S substituting for Se (next to 4 Mo) in NaMo6Se8 [R-3] (1 in 16) was studied in HSEsol, where its density of states N(E) averaged over approximately E_F ± 0.4 eV equals 0.348 states/eV per atom.

Hf substituting for Nb in Ta5NbC6 [P-3m1] (1 in 4) was studied in BEEF-vdW, where its density of states N(E) averaged over approximately E_F ± 0.4 eV equals 0.302 states/eV per atom.

Pt substituting for Cu in AgCu2O4 [C2/c] (1 in 8) was studied in HISS+SOC, where its density of states N(E) averaged over approximately E_F ± 0.4 eV equals 0.226 states/eV per atom.

Neutral Ir_Ni (next to 4 Co, 4 Ir and 4 Ni) in MoIrCo3Ni3 [No. 115] (calculated in a cell of 32 atoms) was studied in r²SCAN, where its density of states N(E) averaged over approximately E_F ± 0.4 eV equals 0.960 states/eV per atom, its spin polarization near the Fermi level equals -7.97 %, its total spin moment per cell equals 26.58 μB and its largest atomic spin magnetic moment equals 1.823 μB.